{"compound": "MnC2O6", "space_group": "R-3", "system": "sheet, 2 layers", "method": "LDA", "E_vac − E_CBM [eV]": 6.52}